TiHfCN in No. 123, -1.6% [001] uniaxial strain / PBEsol / electronic density of states near the Fermi level (within about 0.2 eV) 0.293 states/eV per atom / mean Fermi velocity ⟨v_F⟩ 6.622 10⁵ m/s / strain-induced change in total energy 5.462 meV atom⁻¹ / σ (uniaxial, tension positive) -10.48 GPa